| Crystal | Space group | Method | Result |
|---|---|---|---|
| InPSZn | R3m, no. 160 | PET-MAD-S 1.6 (machine-learned potential) | shear modulus (Hill average) 30.41 GPa; Young's modulus (Hill average) 79.06 GPa; elastic constant C11 112.3 GPa; elastic constant C12 46.13 GPa; elastic constant C13 38.07 GPa; elastic constant C33 123.5 GPa |
| Rh7In3 | C2/m | PET-OMat-S (machine-learned potential) | shear modulus (Hill average) 68.34 GPa; Young's modulus (Hill average) 181.2 GPa; Poisson's ratio (Hill average) 0.326; longitudinal speed of sound in a polycrystal 4.867 km/s; transverse speed of sound in a polycrystal 2.476 km/s; elastic Debye temperature 328.8 K |
| Co3GeSc2 | P6_3/mmc, no. 194 | SevenNet-0 (machine-learned potential) | shear modulus (Hill average) 45.36 GPa; Young's modulus (Hill average) 121.5 GPa; elastic constant C11 189.4 GPa; elastic constant C12 91.47 GPa; elastic constant C13 93.85 GPa; elastic constant C33 201.9 GPa |
| Br5InK4 | I4/m, no. 87 | MACE-MPA-0 (machine-learned potential) | shear modulus (Hill average) 6.52 GPa; Young's modulus (Hill average) 17.07 GPa; elastic constant C11 27.85 GPa; elastic constant C12 9.65 GPa; elastic constant C13 6.93 GPa; elastic constant C33 31.63 GPa |